Calculated properties

| compound | case | method | remark | result |
|---|---|---|---|---|
| a 3-atom Mg cluster on α-cristobalite SiO2(101) with 2.4 OSiMe3 and 2.4 OH per nm² | lowest flat-lying form | r2SCAN+rVV10 | the flat form isn't level | d_min(Mg-Mg) in the cluster 3.22 Å; nearest-neighbour distance to surface H 3.26 Å; sum of the Bader charges of the cluster atoms 0.13 e; m_s of the cluster (Hirshfeld, net) 0.0 Bohr magnetons; adhesion energy of the cluster to the support, without cluster relaxation energy (positive = attractive) 0.30 eV |
| cluster of 6 magnesium atoms on the otherwise adsorbate-free (110) face of rutile TiO₂ | lowest flat-lying form | r2SCAN+rVV10 | depends on the slab's thickness | d_min(Mg-Mg) in the cluster 2.94 Å; nearest-neighbour distance to surface O 1.95 Å; m_s of the cluster (Hirshfeld, net) 0.6 Bohr magnetons; adhesion energy of the cluster to the support, without cluster relaxation energy (positive = attractive) 11.34 eV |